Computed values

Formula  System  Theory  Remark  (+2/+1) charge transition level above the VBM of monoclinic HfO2 [eV]  (+1/0) charge transition level above the VBM of monoclinic HfO2 [eV]
an O vacancy near the interface of monoclinic HfO2(001) on amorphous SiO2  2.5 Å into the monoclinic HfO2 from interface 1  HISS  one site in one model; a metastable level in HSE06; the same calculation in HSE06 missed its lab check  4.18  4.08